Computed values

AFQMC on the volume (with the RPA's size correction and r²SCAN's curve) gives lithium scandium oxide (LiScO2) in I41/amd a B_AFQMC of 126 GPa and an AFQMC atomic volume of 10.12 Å³/atom. AFQMC on the volume (with the RPA's size correction and r²SCAN's curve) predicts that BaSr2AlO4F in I4/mcm has a B_AFQMC of 98 GPa and an AFQMC atomic volume of 14.73 Å³/atom. AFQMC on the volume (with the RPA's size correction and r²SCAN's curve) gives double perovskite NaBa2IO6 a B_AFQMC of 95 GPa and an AFQMC atomic volume of 14.32 Å³/atom.